formula, case, functional, remark, result
clean c-TaN(100) with a distorted structure, "surface Ta atom (bonded to 5 N, and to Cl and Mo of the adsorbate; 0.4 Å below the adsorbate-free surface's top heavy atom; one of 2 alike) beside intact adsorbed MoCl5, coverage 0.65 × 10¹⁴ cm⁻²", RPBE ΔSCF on r2SCAN+rVV10 geometries, "its lab check passed, but had no case like this; the thin slab distorts; the surface is metastable, as it has a lower form; may be in another magnetic state; the slab is probably too thin, so it may be 0.4 eV off; its calibration, in a metal, may not carry over", "Ta 4f7/2 binding energy (referenced to the Fermi level, calibrated to one measured line) 23.96 eV"
clean (110) surface of tantalum, "surface Ta atom (bonded to 10 Ta, and to Si of the adsorbate; level with the adsorbate-free surface's top heavy atom) beside the adsorbed product of the step SiHMe3 → SiMe3* + H*, coverage 0.81 × 10¹⁴ cm⁻²", r2SCAN ΔSCF on r2SCAN+rVV10 geometries, "its lab check passed, but had no case like this; the product may have lower forms", "Ta 4f7/2 binding energy (referenced to the Fermi level, calibrated to one measured line) 21.91 eV; Ta 4f7/2 chemical shift referenced to the substrate's own Ta 4f7/2 line 0.34 eV; Ta 4f7/2 BE shift from the substrate line (initial-state part only) 0.41 eV; final-state (screening) contribution to the Ta 4f7/2 binding energy shift from the substrate line -0.07 eV"